1. GaB2AlN3As [Pm]: DFT (PBEsol) (remark: doubtful: the cell and its end members may not have kept one structure) Ga3AlN3As–B3AlN3As mixing energy (Pm endmembers as reference) 92.98 meV per atom